DFT results

Calculations on zinc(II) sulfide (No. 180) with HSE06+D3 yield a net spin moment of 0.00 μB per atom.

Calculations on MgZnS$_{2}$ (No. 33) with r2SCAN yield a net spin moment of 0.00 μB per atom.

Calculations on monazite-type neodymium orthoarsenate with r2SCAN (remark: 4f moments left out) yield a net spin moment of 0.00 μB per atom.

With r2SCAN, we obtain for Ti$_{3}$Ta$_{2}$C$_{4}$ (No. 12) a net spin moment of 0.00 μB per atom.

With r2SCAN, we obtain for Mg$_{2}$Ni$_{2}$Ge (No. 15) a net spin moment of 0.00 μB per atom.

With HSE06, we obtain for LiLaTiO4 (P4/nmm) a net spin moment of 0.00 μB per atom.

With r2SCAN, we obtain for Pd$_{2}$InAl (No. 123) a net spin moment of 0.00 μB per atom.

With r2SCAN, we obtain for C49 titanium disilicide (No. 63) a net spin moment of 0.00 μB per atom.